Calculated properties

| crystal | symmetry | system | functional | remark | ¹⁷⁷Hf isotropic hyperfine parameter a_iso [MHz] | ¹⁷⁷Hf anisotropic hyperfine parameter b (A∥ = a + 2b) [MHz] |
|---|---|---|---|---|---|---|
| polar orthorhombic HfO₂ | #29 | Mg-vacancy pair (Mg_Hf–V_O), charge +1, spin 1/2, on the O site with 3 Hf at a mean 2.10 Å, about C1 symmetry, nucleus: Hf with 7 O at 2.04 to 2.24 Å, 2.24 Å from the atom with the most spin | DD-PBE0 on HSE06 geometries | this charge is never the stable one; the electron may be partly the host's own; the isotropic part lacks core polarization | -15.4 | -0.56 |